Calculated properties

crystal & system & method & remark & result \\
\hline
AlN (P63mc) with Te on 6.25% of the N sites (3.0×10²¹ cm⁻³) & periodic array of neutral dopants, at the undoped r2SCAN lattice, no spin-orbit coupling & TASK on r2SCAN geometries & not checked against measurements; the structure may be peculiar to so small a cell & shift on doping of the lowest level into which the valence band edge splits (majority spin) -0.945 eV; spectral weight of the lowest level into which the valence band edge splits (majority spin) 33 %; shift on doping of the second-lowest level into which the valence band edge splits (majority spin) 0.482 eV; spectral weight of the second-lowest level into which the valence band edge splits (majority spin) 58 % \\
InAlP$_2$:C (P-4m2, 12.5% of Al sites, [C] = 1.4×10²¹ cm⁻³) & ordered alloy, periodic neutral dopants, undoped r2SCAN lattice, site symmetry m, no SOC & HSE06 on r2SCAN geometries & not checked against measurements; another form is close in energy, and other methods may prefer it; the valence band edge is ill-defined & shift on doping of the lowest level into which the valence band edge splits (majority spin) 0.021 eV; spectral weight of the lowest level into which the valence band edge splits (majority spin) 45 %; shift on doping of the second-lowest level into which the valence band edge splits (majority spin) 0.100 eV; spectral weight of the second-lowest level into which the valence band edge splits (majority spin) 12 %; shift on doping of the third-lowest level into which the valence band edge splits (majority spin) 0.560 eV; spectral weight of the third-lowest level into which the valence band edge splits (majority spin) 25 % \\
substitutionally Mo-doped Zn$_2$SnO$_4$ (P$_{4122}$) (12.5% of Zn sites, 3.1×10²¹ cm⁻³) & neutral impurity under periodic boundary conditions, site surrounded by 6 O, cell held at the undoped r2SCAN lattice, without spin-orbit coupling & TASK on r2SCAN geometries & not checked against measurements; the valence band edge is ill-defined & shift on doping of the lowest level into which the valence band edge splits (minority spin) -0.123 eV; spectral weight of the lowest level into which the valence band edge splits (minority spin) 48 %; shift on doping of the second-lowest level into which the valence band edge splits (minority spin) 0.020 eV; spectral weight of the second-lowest level into which the valence band edge splits (minority spin) 26 % \\
heavily B-doped In$_2$O$_3$ (Ia-3) with 3.12% substitution on the In sublattice (9.5×10²⁰ cm⁻³) & periodically repeated neutral dopants, site with 6 O neighbors and point symmetry 1, r2SCAN lattice constants of the pristine host, no SOC & TASK on r2SCAN geometries & not checked against measurements; another form is close in energy, and other methods may prefer it & shift on doping of the lowest level into which the valence band edge splits -0.174 eV; spectral weight of the lowest level into which the valence band edge splits 33 %; shift on doping of the second-lowest level into which the valence band edge splits 0.119 eV; spectral weight of the second-lowest level into which the valence band edge splits 38 % \\